Calculated properties

When an O atom (bonded to 1 In, 1 Ga and 1 Zn; to 2 In, 1 Ga and 1 Zn without the defect; 3.42 Å from the defect) at an O vacancy with one H 3.7 Å away (charge -1; as H on metal; the missing O was bonded to 1 In, 1 Ga and 1 Zn; the metals nearest to the vacant site are In at 2.2 Å, In at 2.6 Å, Ga at 3.3 Å, Zn at 3.6 Å and Ga at 3.8 Å) in amorphous In-Ga-Zn-O (In:Ga:Zn = 2:1:1) is calculated with DFT (r2SCAN) (remark: such values missed their lab check; a learned potential made the glass; it may ionize in a larger cell; metals trap two of the electrons, and in HSE06 such forms are almost never as stable as charge +1; includes a lasting rearrangement of the glass), the ¹⁷O quadrupole coupling C_Q (eQV_zz/h) is 3.38 MHz and the EFG asymmetry parameter η is 0.28.
We ran PBE0-D3(BJ)/SMD//B3LYP-D4 on the aqueous cleavage of the Si-O bond of Si-OH at a corner of the cube Si8O12, whose other corners bear H (a cluster model of SiO2) by water (helped by H3PO4) (3 further explicit waters, etchant at 1 mol/L, associative path) (remark: this method missed its lab check; a structure keeps a stray imaginary mode) and found that its free energy ΔG of the reaction intermediate referenced to infinitely separated reactants (adduct, 25 °C) is 63.4 kJ mol⁻¹.
When the reaction Si-O + NH3 → Si-NH2 + H-O of one molecule with one Si-O bond in Si30B8O72 model of borosilicate glass with four B for every 15 Si (at one 1.63 Å bond picked for a low transition state and for a low product, with the attacked Si bonded to 4 O, and the leaving O to 1 B and 1 Si at an angle of 137° to the bond) is calculated with PBE0-D3(BJ) on r2SCAN+rVV10 geometries (remark: not checked against measurements; the glass is a bond-switching model), the energy of the unreacted molecule adjacent to the bond vs. the isolated molecule and guest-free glass is -0.27 eV.
We ran PBEsol on rescaled r2SCAN geometries on one nitrogen atom introduced into the amorphous Al60Ti40 structure (in one cell, at the most stable site, with nearby atoms Al 1.99, Ti 2.03, Ti 2.03, Al 2.05, Ti 2.21, Ti 2.26 Å away, without zero-point energy) (remark: not checked against measurements; a learned potential made the glass) and found that its dissolution energy per atom from gaseous N2 at the most stable site is -3.09 eV.
When the reaction Si-H* + In(acac)3 → Si-In(acac)2* + Hacac (ligand exchange on a hydrogen-ended surface) on Si(100)-(2×1), with one H on each dimer atom (1.18 nm² cell) is calculated with HSE06-D3(BJ)//r2SCAN+rVV10 (remark: not checked against measurements; crowded by its periodic images), the transition-state energy above the adsorbed reactants is 1.76 eV, the ETS relative to the separated reactants is 0.81 eV, the activation barrier for the reverse reaction, starting from the adsorbed products is 1.64 eV and the overall activation energy (maximum energy increase from any state to any later state, including desorption) is 1.76 eV.
We ran DFT (r2SCAN) on an O atom (bonded to 4 Zn at 1.95 to 2.02 Å) in amorphous In-Ga-Zn-O (In:Ga:Zn = 1:1:4) (defect-free, quenched sample 6) (remark: such values missed their lab check; a learned potential made the glass) and found that its ¹⁷O quadrupole coupling C_Q (eQV_zz/h) is 1.94 MHz and its EFG asymmetry parameter η is 0.15.
We ran r2SCAN+rVV10//rev-vdW-DF2 on Zn(C2H5)2* → Zn(C2H5)* + C2H5* on Pt(111) (remark: this method puts whole depositions too far uphill) and found that its ΔEr (each adsorbed species calculated separately) is -1.42 eV.
When solid Nd(C12H22NO2)3 (C12H22NO2 has SMILES CCC(C=C([O-])C(C)(C)C)=NCCOC) (molecular crystal, space group P-1, 2 formula units per primitive cell) is calculated with r2SCAN+rVV10//rev-vdW-DF2 (remark: the same calculation in rev-vdW-DF2 missed its lab check on differences between like compounds; melting and decomposition are ignored), the base-10 logarithm of the vapor pressure in Pa at 25 °C is -13.9, the base-10 logarithm of the vapor pressure in Pa at 225 °C is -0.5, the base-10 logarithm of the vapor pressure in Pa at 275 °C is 1.3, the base-10 logarithm of the vapor pressure in Pa at 325 °C is 2.8 and the sublimation temperature at 1 Torr vapor pressure is 573 K.
We ran RPBE-D3(0) on r2SCAN+rVV10 geometries on a lone Cl2 molecule on free-standing graphene with a one-ring nanopore of six missing atoms (remark: r2SCAN+rVV10 missed its lab check on the few such cases measured; one such state, which may not be the lowest) and found that its dissociative chemisorption energy relative to the free gas molecule is -5.11 eV.
When gaseous SnH3(OMe) (name: trihydrido(methoxo)tin) is calculated with binary-encounter-Bethe (BEB) theory on G0W0 levels//ωB97X-D3(BJ) (remark: not checked against measurements), the electron-impact total ionization cross section (TICS) at 12 eV is 0.263 Å², the electron-impact total ionization cross section (TICS) at 15 eV is 1.43 Å², the electron-impact total ionization cross section (TICS) at 20 eV is 3.85 Å², the electron-impact total ionization cross section (TICS) at 30 eV is 7.14 Å², the electron-impact total ionization cross section (TICS) at 50 eV is 9.60 Å² and the electron-impact total ionization cross section (TICS) at 70 eV is 10.0 Å².
When an O atom (bonded to 1 In and 2 Ga; 3.36 Å from the defect) at interstitial H (charge +1; as a hydroxyl; nearest metals In at 2.4 Å, In at 2.4 Å, In at 2.7 Å, Ga at 2.7 Å and Ga at 2.9 Å) in non-crystalline In-Ga oxide of metal composition In:Ga = 2:1 is calculated with HSE06 on r2SCAN geometries (remark: such values missed their lab check; a learned potential made the glass), the ¹⁷O quadrupole coupling C_Q (eQV_zz/h) is 5.74 MHz.
When hexagonal 2H-MoTe2 (P63/mmc) with Te sites 2.08% occupied by Ge (5.4×10²⁰ dopants/cm³) (bulk layered crystal, periodic array of neutral dopants, at the undoped r2SCAN+rVV10 lattice, no spin-orbit coupling) is calculated with LAK on r2SCAN+rVV10 geometries (remark: not checked against measurements), the ΔEV on doping (host-core aligned) is -0.021 eV, the VBM spectral weight is 94 %, the Ge share of the VB edge is 0.2 %, the conduction-band shift ΔEc relative to the undoped crystal, aligned at the host cores is 0.003 eV, the spectral weight retained by the conduction band edge is 92 % and the Ge character at the bottom of the conduction band is 0.6 %.
When substitutional Al on the Sn site complexed with substitutional N on the O site in rutile stannic oxide (charge +4, C1 symmetry, local vibrational mode: the 4th highest of 6 found about its light atoms) is calculated with DFT (r2SCAN) (remark: its lab check passed, but had no case like this; the defect has a further local mode, which wasn't calculated), the harmonic ¹⁴N → ¹⁵N isotope shift for the defect N atom is -4.2 cm⁻¹.
When intact adsorbed Mo(CO)6 on bare Ta(110) (coverage 0.81 per nm²) is calculated with r2SCAN on r2SCAN+rVV10 geometries, the post-adsorption work function φ is 5.07 eV.
We ran G0W0@ωB97X-D3(BJ)//ωB97X-D3(BJ) on gaseous SiCp (name: (cyclopentadienyl)silicon) (remark: not checked against measurements) and found that its binding energy of occupied level 13 counted down from the HOMO, degenerate levels counted once is 17.8 eV, its binding energy of occupied level 14 counted down from the HOMO, degenerate levels counted once is 18.3 eV, its binding energy of occupied level 15 counted down from the HOMO, degenerate levels counted once is 22.7 eV, its binding energy of occupied level 16 counted down from the HOMO, degenerate levels counted once is 23.2 eV and its binding energy of occupied level 17 counted down from the HOMO, degenerate levels counted once is 27.4 eV.
When a Zn atom (bonded to 4 O; to 3 O without the defect; 3.12 Å from the defect) at interstitial H (charge -1; as a hydroxyl; nearest metals Ga at 2.4 Å, Zn at 2.6 Å, Zn at 2.7 Å, Zn at 3.1 Å and Ga at 3.2 Å) in non-crystalline Ga-Zn oxide of metal composition Ga:Zn = 2:1 is calculated with DFT (r2SCAN) (remark: such values missed their lab check; a learned potential made the glass; metals trap two of the electrons; the sign means little, as η is near 1), the QCC C_Q for Zn-67 is 24.2 MHz and the EFG asymmetry parameter η is 0.90.